Calculated properties

With DFT-r2SCAN, we obtain for Ba1 Mg10 Ni4 Sr1 in C2/m a mean bond length at the Ba site for 20-fold coordination of 3.751 angstrom and a mean bond length at the Sr site for 20-fold coordination of 3.737 angstrom.